## La/F co-substituted tetragonal HfO2 of space group P42/nmc, with La on 12.5% of cation sites and F on 6.25% of anion sites, stress-free, one quasi-random Hf28La4O60F4 cell
r²SCAN+rVV10 results
remark: the tetragonal cell is distorted, and is tetragonal only on average
mean Born charge of lanthanum: 4.19 e
mean Born charge of hafnium: 5.20 e
mean Born charge of oxygen: -2.60 e
mean Born charge of fluorine: -1.55 e